Simulation summary

HSE predicts that TiW2RuN4 [P-3m1] has a heat of formation of -0.4 eV atom⁻¹.
HSE predicts that ZrSnCl6 [R-3] (under uniaxial strain of +1.6% in the [0001] direction, other dimensions fixed) has a calculated bandgap of 3.3 eV.
r2SCAN+SOC predicts that Ag3Rb3Sb2 [R-3m] has a hole effective mass m_h* harmonically averaged over directions of 0.764 m0.
vdW-DF2 gives MgLiNaTe2 [P3m1] (remark: without LO-TO splitting) a highest-frequency Γ mode without LO–TO splitting of 303 cm-1.
BEEF-vdW gives Pt3Ru [Pmmm] a volume of 15 Å3/atom.
HSE predicts that MgLi2SnTe4 [I-4] has a calculated E_g^dir of 2.211 eV.
r²SCAN gives TiGeO4 [I-4m2] (-2.4% biaxial strain parallel to (001)) (remark: doubtful) an electron effective mass of 1.14 m0.
MACE-MPA-0 (machine-learned potential) gives AlGa2Ni3 [P4/mmm] a heat of formation of -0.5 eV atom⁻¹.
LDA gives GaSeF [P21/m] a volume of 20 Å3/atom.
vdW-DF-cx gives ZnCsAs [P63/mmc] an electron effective mass of 0.05 m0.
r²SCAN gives ZnInV4C2 [P-6m2] a ρ_ab (phonon-limited, 300 K) of 35.16 uOhm cm, a 300 K lattice-scattering resistivity along c of 49.88 uOhm cm, a total EPC strength λ of 0.276 and an average distance an electron travels between collisions at 300 K of 5.888 nm.
HSE06+D3(BJ) gives PtHf2S4Se2 [P3m1] a calculated bandgap of 0.8 eV.